Benchmark for KScMo2O8 (P-3m1)

Density: lab: 3.21 g/cm³ (X-ray density) | calculated: r2SCAN meta-GGA 3.22 g/cm³; r2SCAN+rVV10 3.3 g/cm³